compound & space group & method & modulus of rigidity [GPa] & elastic modulus [GPa] & Poisson's ratio (μ) & density ρ [g/cm3] & bulk modulus −V(∂P/∂V) [GPa] & universal anisotropy index A^U \\
\hline
TiIrP & No. 62 & r²SCAN & 110 & 287 & 0.30 & 10.8 & 244 & 0.17 \\
CoGeS & No. 4 & r²SCAN & 105 & 251 & 0.20 & 6.33 & 137 & 0.32 \\